Al2Au [Fm-3m], F bound to the Au vacancy, F adjacent to 2 Al | r2SCAN | energy quantum of the softest of the three localised fluorine vibrations with the host held fixed: 18 meV | ħω_2 of F in the frozen host (ω1 ≤ ω2 ≤ ω3): 40 meV | ħω_max of the three F modes (fixed host): 46 meV
H-transfer step from adsorbed CH3CH2CH2CH to the Ru(10-15) surface, CH3CH2CH2CH* → CH3CH2CH2C* + H* | RPBE//rev-vdW-DF2 | activation energy (Ea) relative to the adsorbed reactant state: 0.07 eV
4H-CSi [P6_3mc], Sc(Si), polytype 4H, cubic (k) Si lattice site, charge state q = -1 | r2SCAN | Sc off-site displacement Δr: 0.07 angstrom
the gas-phase dissociation MgCp(SMe) → Mg(SMe) + Cp | B2GP-PLYP-D3(BJ)//ωB97X-D3(BJ) (remark: not checked against measurements) | bond strength (BDE, 0 K): 3.56 eV
the gas-phase dissociative ionization e⁻ + mmp → Me2CO + CH2OMe⁺ + 2 e⁻, parent molecule: 1-methoxy-2-methyl-2-propoxyl radical | ωB97M-V//ωB97X-D3(BJ) (remark: not checked against measurements) | reaction threshold energy from thermochemistry at 0 K: 6.91 eV
bare W(110), (diisopropylamino)silane adsorbed on a full inhibitor layer of butanethiol (bound by BuSH → C4H9* + S* + ½ H2; 2.7 per nm²), less one molecule per cell,, 1.48 nm² cell | transition-state theory on r2SCAN+rVV10 (remark: not checked against measurements; with estimated vibrations) | activation energy for molecular desorption from the Arrhenius equation at 250 °C: 3.16 eV | log10 of the prefactor of molecular desorption in s⁻¹ at 250 °C: 18.7 | lg(k_des/s⁻¹), molecular desorption, T = 150 °C: -19.0 | lg(k_des/s⁻¹), molecular desorption, T = 250 °C: -11.7 | lg(k_des/s⁻¹), molecular desorption, T = 350 °C: -6.9
surface reaction Al(N(CH3)3)_ad → Al_ad + N(CH3)3_ad on the (0001) facet of Co | harmonic transition-state theory on RPBE//rev-vdW-DF2 | base-10 logarithm of the forward reaction rate constant in s⁻¹ at 200 °C: 3.3 | base-10 logarithm of the forward reaction rate constant in s⁻¹ at 300 °C: 5.1 | base-10 logarithm of the forward reaction rate constant in s⁻¹ at 400 °C: 6.3 | log₁₀(k_−1/s⁻¹), reverse step, per site with θ = 1 for each reacting adsorbate, T = 300 °C: 12.9
the gas-phase reaction SnMe3(SiH3) → SnMe3 + SiH3 | a collision-limit estimate on r2SCAN-D4//PBE0-D3(BJ) (remark: not checked against measurements) | upper limit of log10 k∞ (k∞ in s⁻¹) at 200 °C: -10.3 | upper limit of log10 k∞ (k∞ in s⁻¹) at 300 °C: -5.3 | upper limit of log10 k∞ (k∞ in s⁻¹) at 400 °C: -1.8